{"compound": "Ta1 Ti7", "space_group": "P6̄m2", "method": "r2SCAN", "magnetic moment [μB per atom]": 0.0}